the reaction Ru(CH2CHCH2)2(cod)* → Ru(CH2CHCH2)(CH2CHCH)(cod)* + H* on Ru(0001) precovered with 10.1 H per nm² (1.59 nm² cell, cod: 1,5-cyclooctadiene) was studied in r2SCAN+rVV10//rev-vdW-DF2 (remark: the same calculation in rev-vdW-DF2 missed its lab check on clean surfaces' barriers; the search may have missed a lower arrangement of the layer; the barrier may be too low, as DFT didn't follow the whole path; any barrier to entering the layer is left out), where its TS energy vs. gas-phase reactant equals -1.33 eV.
The Au impurity on the (111) surface of Cu (#225) (unreconstructed, with the B step (close-packed, with a triangular microfacet), on the vicinal (332) surface with terraces 11.7 Å wide, one Au per 7.6 Å of step, with Au in place of a top-layer Cu atom at the step's foot) was studied in PBEsol, where its z − z(unrelaxed step edge) equals -1.93 Å, its lateral distance from the unrelaxed step edge (positive towards the lower terrace) equals 0.85 Å and its d_min(Au-Cu) equals 2.53 Å.
The reaction Si2H6(g) → SiH3* + SiH3* (dissociative adsorption; SiH3 goes to the In atom and SiH3 to the Sb atom) at two bonded surface atoms (bare In and bare Sb) on clean InSb(110) (1.80 nm² cell) was studied in ωB97M-V//r2SCAN+rVV10 (remark: not checked against measurements), where its binding energy before reaction (negative if bound) equals -0.61 eV and its energy of the product relative to the separated reactants equals -0.82 eV.
gaseous Sc(NH2) (name: amidoscandium) was studied in binary-encounter-Bethe (BEB) theory on G0W0 levels//ωB97X-D3(BJ) (remark: not checked against measurements), where its total cross section for ionization by electron impact at 8 eV equals 1.04 Å², its total cross section for ionization by electron impact at 10 eV equals 2.03 Å², its total cross section for ionization by electron impact at 12 eV equals 3.01 Å², its total cross section for ionization by electron impact at 15 eV equals 4.26 Å², its total cross section for ionization by electron impact at 20 eV equals 5.86 Å² and its total cross section for ionization by electron impact at 30 eV equals 7.53 Å².
A Ga atom (bonded to 5 O at 1.87 to 2.11 Å) in amorphous In-Ga-Zn oxide (In:Ga:Zn = 2:3:1) (defect-free, quenched sample 8) was studied in r2SCAN (remark: such values missed their lab check; a learned potential made the glass), where its nuclear quadrupole coupling constant C_Q of ⁷¹Ga equals -17.9 MHz and its asymmetry parameter of the nuclear quadrupole interaction equals 0.51.
Within RPBE//rev-vdW-DF2, SiH2CH3* on Ni/Si-terminated NiSi(111) bearing 1.9 pre-adsorbed 1-dimethylamino-2-propoxide (dmap) ligands per nm² (1.54 nm² cell, dmap: 1-dimethylamino-2-propoxide) (remark: the same calculation in rev-vdW-DF2 missed its lab check on clean surfaces; the layer has a lower arrangement that the search missed) is found to have a reaction energy to form it from the gases CH4, SiH4 and H2 of -0.16 eV.
the surface reaction Ta(NH)I3(ads) + H(ads) → Ta(NH)I2(ads) + HI(ads) on N-terminated ε-TaN(10-11) was studied in harmonic transition-state theory on optB88-vdW//rev-vdW-DF2 (remark: the same calculation in rev-vdW-DF2 missed its lab check on barriers; a pose with a barely broken bond is lower; the barrier may be far too high, as the path may not begin at the reactant's lowest pose), where its base-10 logarithm of the per-site forward rate constant in s⁻¹ at 200 °C and unit coverages equals -13.9, its base-10 logarithm of the per-site forward rate constant in s⁻¹ at 300 °C and unit coverages equals -9.2 and its base-10 logarithm of the per-site forward rate constant in s⁻¹ at 400 °C and unit coverages equals -5.8.
a single Ge atom on bare low-quartz SiO2(0001) whose surface is closed by siloxane bridges was studied in transition-state theory on rev-vdW-DF2 with r2SCAN+rVV10's prefactor (remark: the same calculation in r2SCAN+rVV10 missed its lab check on barriers; only a scale, as the barrier is under 3 kT), where its adatom hop rate per path along the easy diffusion direction at 400 °C equals 1.9e+11 s⁻¹.
A Ga atom (bonded to 4 O; 3.35 Å from the defect) at an O vacancy (charge +2; the missing O was bonded to 2 Ga and 1 Zn; nearest metals Zn at 2.8 Å, Ga at 2.9 Å, Ga at 3.0 Å, Zn at 3.0 Å and Ga at 3.3 Å) in amorphous Ga-Zn oxide (Ga:Zn = 1:2) was studied in LAK on r2SCAN geometries (remark: such values missed their lab check; a learned potential made the glass; includes a lasting rearrangement of the glass), where its nuclear quadrupole coupling constant C_Q of ⁷¹Ga equals 14.6 MHz.
Within transition-state theory with Eckart tunneling on PW6B95-D3(BJ)//ωB97X-D3(BJ), the gas-phase ligand exchange CrO2Cl2 + SiH(CH3)3 → CrH(O)2Cl + SiCl(CH3)3 (remark: not checked against measurements) is found to have a log10 k at 100 °C (high-pressure limit, k in cm³ molecule⁻¹ s⁻¹) of -24.5, a log10 k at 200 °C (high-pressure limit, k in cm³ molecule⁻¹ s⁻¹) of -22.5, a log10 k at 300 °C (high-pressure limit, k in cm³ molecule⁻¹ s⁻¹) of -21.1 and a log10 k at 400 °C (high-pressure limit, k in cm³ molecule⁻¹ s⁻¹) of -20.2.
Within PBEsol ΔSCF on r2SCAN geometries, a P_Si-Vac_Zr pair in ZrSiO4 (#141) (charge -3, atom: O with 1 Si at 1.59 Å and 1 Zr at 2.06 Å, 2.2 Å from the defect) (remark: such values missed their lab check) is found to have an O 1s BE shift vs. pristine crystal of -1.95 eV.
Within r2SCAN, Ga migration by the vacancy mechanism in RuAl (Pm-3m) (on Ru's site, paired with a vacancy of Ru) (remark: not checked against measurements; an upper bound; activation energies built on it missed their lab check) is found to have a migration barrier in all three dimensions of 2.45 eV and a highest saddle-point energy for solute jumps, relative to the most stable solute–vacancy pair of 2.25 eV.
Within RPBE//rev-vdW-DF2, SiH3N(CH3)2 adsorbed on Si-terminated NiSi2(111) precovered with 8.7 Cl per nm² (1.15 nm² cell) (remark: the same calculation in rev-vdW-DF2 missed its lab check on clean surfaces; the surface itself rearranges; it binds differently on the clean surface) is found to have an adsorption energy relative to that on the clean surface (positive = destabilized) of 0.02 eV.
Re migration by the vacancy mechanism in Ti2AlN (P63/mmc) (on Al's site, paired with a vacancy of Al) was studied in optB86b-vdW on r2SCAN geometries (remark: the same calculation in r2SCAN missed its lab check), where its activation energy of diffusion at a fixed vacancy concentration equals 1.01 eV.
Within r2SCAN, a Ga atom (with a share of the trapped electrons; neighbours O at 1.96, 1.98 and 2.01 Å; H at 1.76 Å; nearest metal Ga at 2.43 Å; 1.36 Å from the defect) at an O vacancy holding one H (charge -1; as H on metal; the missing O was bonded to 2 Ga and 1 Zn; nearest metals Ga at 1.4 Å, Ga at 2.1 Å, Zn at 2.6 Å, Ga at 2.9 Å and Ga at 3.1 Å) in a-In–Ga–Zn–O with cation ratio In:Ga:Zn = 1:2:1 (remark: not checked against measurements; a learned potential made the glass; it may ionize in a larger cell; metals trap two of the electrons, and in HSE06 such forms are almost never as stable as charge +1; without the cell's charged background, about 0.2 eV higher per unit of positive charge; with the core hole its sign may differ) is found to have a Ga 1s binding energy shift in the initial-state approximation, relative to the Ga mean in the pristine film of -0.02 eV and a Ga 1s binding energy shift without final-state effects, relative to the same atom in the absence of the defect of -0.10 eV.
Within RPBE//rev-vdW-DF2, the reaction cyclo[CCHCH2CH2CHCHCH2CH]* + O* → cyclo[CCH2CH2CHCCHCH2CH]* + OH* on Pt(111) (remark: not checked against measurements) is found to have a reaction energy E_rxn, non-interacting separate adsorbates of -0.20 eV.
Within B3LYP-D4/C-PCM, the second intermediate in the aqueous cleavage of the Sc-O bond of Sc(OH)2(H2O)-OSi(OH)3 (a cluster model of a silicate of Sc) by HF2⁻ (3 further explicit waters, etchant at 1 mol/L, a path on which the metal first binds the new group; at this point: with the bond whole and a new group other than water on the metal) is found to have an internuclear distance of the scissile Sc–O bond to the leaving group of 2.093 Å.
Within r2SCAN, an O atom (of a hydroxyl; neighbours In at 2.21 Å (which has 5 O), In at 2.39 Å (5 O), In at 2.41 Å (5 O); H at 0.968 Å; 0.97 Å from the defect) at interstitial H (charge -1; as a hydroxyl; nearest metals In at 2.6 Å, In at 2.7 Å, In at 2.7 Å, In at 2.7 Å and In at 2.7 Å) in a-In–Ga–Zn–O with cation ratio In:Ga:Zn = 4:1:1 (remark: such values missed their lab check; a learned potential made the glass; the structure isn't a minimum in HSE06; it may ionize in a larger cell; metals trap two of the electrons, and in HSE06 such forms are almost never as stable as charge +1) is found to have a ¹⁷O QCC (C_Q) of -6.82 MHz and an asymmetry parameter of the nuclear quadrupole interaction of 0.53.
Within r2SCAN+rVV10, Rh_2/β-Si3N4(10-10), NH2 density 4.5 nm⁻², NH density 4.5 nm⁻² (lowest flat-lying form) (remark: may include a change of the surface itself; an atom lies within the surface) is found to have a d_min to surface N of 2.16 Å and a cluster charge by Bader (QTAIM) partitioning of -0.25 e.
Within transition-state theory on RPBE//r2SCAN+rVV10, the reaction O-H* + (O)2SiH(NMe2)* → (O)3SiH* + HNMe2 (later ligand exchange; following O-H* + SiH(NMe2)3 → O-SiH(NMe2)2* + HNMe2 and then O-H* + O-SiH(NMe2)2* → (O)2SiH(NMe2)* + HNMe2; the grafted Si is bonded to two O of the surface) on hydroxylated α-Al2O3(0001), with 15.3 bridging OH per nm² (1.37 nm² cell) (remark: r2SCAN+rVV10 missed its lab check on barriers; a higher saddle may lie on the way) is found to have a barrier-crossing rate constant at 100 °C expressed as log10(k/s⁻¹) of 2.1, a barrier-crossing rate constant at 200 °C expressed as log10(k/s⁻¹) of 4.3, a barrier-crossing rate constant at 300 °C expressed as log10(k/s⁻¹) of 5.8 and a barrier-crossing rate constant at 400 °C expressed as log10(k/s⁻¹) of 6.8.
Within r2SCAN+rVV10, the reaction Sr-O + H2 → Sr-H + H-O of one molecule with one Sr-O bond in amorphous phase of SrTiO3 (at one 2.59 Å bond picked as typical, with the attacked Sr bonded to 7 O, and the leaving O to 1 Ti and 3 Sr at angles of 89°, 97° and 110° to the bond, at the transition state) (remark: a learned potential made the glass; other bonds change too; reducing the cations instead may be far more favourable; the attacked bond doesn't fully break) is found to have a q_Bader(attacked Sr) of 1.62 e, a Bader effective charge of the departing O atom of -1.29 e, an AIM charge on the attacking hydrogen atom from the reactant molecule of -0.52 e and a partial charge (Bader) on the transferred H of 0.46 e.
Within LC-ωPBE-D3(BJ)/SMD//B3LYP-D4 with no outer waters, the reaction [Al(H2O)6]³⁺ + C9H6NO⁻ ⇌ [Al(C9H6NO)(H2O)4]²⁺ + 2 H2O in aqueous solution (ligand, in any protonation state: 8-hydroxyquinolinate) (remark: the same calculation in ωB97M-V/SMD missed its lab check; the method's mean absolute error on like measurements is 10.4 log units) is found to have a log₁₀ K_bind (25 °C) of 26.1.
Within TASK, Sc substituting for Al near the a-Al2O3/a-InGaZnO4 interface (0.5 Å into the amorphous Al2O3 from interface 2, at a site bonded to 4 O) (remark: one site in one model; shallow levels aren't counted) is found to have a most stable charge state over the full EF range of the a-InGaZnO4 bandgap of 0.00 e.
Within r2SCAN+rVV10, an α-In2Se3-type monolayer of AlInSe3 (Se-Al-Se-In-Se from the bottom) (the polar form is the one with its fourfold metal below, uniform polarization reversal at fixed lattice, starting with the fourfold metal below and sixfold above, s is the path length over all atoms) (remark: not checked against measurements) is found to have a middle-anion height above the mean metal plane at s = 4.73 Å of -0.50 Å.